Computed values

At the r2SCAN+rVV10 level, Br/InP(110) with 1.4 Br atoms nm⁻² adsorbed on the originally clean surface (A = 1.47 nm² per surface cell) (remark: from a provisional projection) shows a pre-modification mean ICOHP of the back bonds to P that survive, at surface In that becomes bonded to 1 added Br of -4.89 eV and an average In-P back-bond ICOHP after surface modification (unbroken bonds, surface In with 1 added Br) of -4.24 eV.